Simulation summary

CoNaCs2H6 (P-3m1) by r2SCAN => band gap pressure coefficient 73.1 meV/GPa, calculated bandgap volume deformation potential αV -0.95 eV, calculated direct band gap deformation potential ∂Eg,dir/∂ln V -0.92 eV, bulk modulus −V(∂P/∂V) 13.0 GPa
In2CaP2 (P6_3/mmc) by r2SCAN => band gap pressure coefficient 47.0 meV/GPa, calculated bandgap volume deformation potential αV -2.83 eV, calculated direct band gap deformation potential ∂Eg,dir/∂ln V -6.11 eV, bulk modulus −V(∂P/∂V) 60.0 GPa
ScTiO3 (R-3) by r2SCAN+U => band gap pressure coefficient -7.8 meV/GPa, calculated bandgap volume deformation potential αV 1.52 eV, calculated direct band gap deformation potential ∂Eg,dir/∂ln V 1.10 eV, volume dependence of the magnetic moment, ∂ln m/∂ln V 0.27, bulk modulus −V(∂P/∂V) 196 GPa
PtGeTe (P2_13) by r2SCAN => band gap pressure coefficient 14.9 meV/GPa, calculated bandgap volume deformation potential αV -1.80 eV, calculated direct band gap deformation potential ∂Eg,dir/∂ln V -1.80 eV, bulk modulus −V(∂P/∂V) 121 GPa